Calculated properties

compound, method, remark, formation energy of substitutional Mo on the Al site (referenced to the elemental solids) [eV]
Mo in place of one Al atom in the top plane of the Al-terminated NiAl(100) surface, r²SCAN+rVV10 on rescaled rev-vdW-DF2 geometries, the same calculation in rev-vdW-DF2 missed its lab check on pure metals; the clean slab may be magnetic, 2.18